Formula	Space group	Functional	Remark	Mean electron effective mass [m_e]
ordered Ge0.125Si0.875C	F-43m	GGA-PBEsol	-	0.31
CsRbSrSe2O8	R3m	AM05	-	0.50
Na2TlInBr4	P2/m	r²SCAN	doubtful	0.57
RbPbIrH6	P3m1	mBJ	-	0.89
ZrBa2Li2S5	C2/m	GGA-PBEsol	-	0.49
VTlK2Se4	I-42m	r²SCAN	-	1.28
Ga2PbCaO5	Cm	TM	doubtful: the cell isn't fully relaxed	0.35
Pb3BeSTe3	R3m	r²SCAN	-	1.09
ZnLiBO3	P-1	r²SCAN	-	0.52
Sr3Cu2Mg2P4	P-3m1	HSE	-	0.67
ordered Sn0.25Ge0.125Si0.625	P-42m	HSE	-	0.14
Sr3Zn2O5	Immm	r²SCAN	-	0.37
ordered Ba0.5Sr0.5Pb2Te3	C2/m	mTASK	doubtful	0.18
Sc2Se2Te	Immm	vdW-DF3-opt2	doubtful	0.43
ScSb3STe5	Pm	rVV10	doubtful	0.29
Ag2BaSiS4	I-42m	GGA-PBEsol	-	0.23